Computed values

With GGA-PBEsol, we obtain for the solute Sn on the (0001) surface of Ru (space group P63/mmc) (unreconstructed, with the A step (close-packed, with a square microfacet), on the vicinal (01-19) surface with terraces 10.5 Å wide on average, between A and B steps in turn, one Sn per 8.1 Å of step, with Sn in place of a top-layer Ru atom in the terrace's middle) a perpendicular distance d⊥ above the bulk-terminated terrace of 0.36 angstrom and a shortest Sn-Ru interatomic distance of 2.80 angstrom.
Calculations on the O adatom on the (111) surface of cubic platinum (space group Fm-3m) (O in a mid-terrace hcp site on unreconstructed vicinal (332), coordinated to 3 terrace Pt, close-packed B-type steps (triangular microfacet), terrace width 12.8 Å, one O per 8.3 Å of step) with GGA-PBEsol yield a perpendicular distance d⊥ above the bulk-terminated terrace of 1.30 angstrom and a shortest O-Pt interatomic distance of 2.03 angstrom.